GGA-PBEsol gives Ga4Sc3HfSb4 in I4mm, #107 (on the lattice of HfTi3Ga4Sb4) (remark: without LO-TO splitting) a top zone-centre optical mode of 314 1/cm.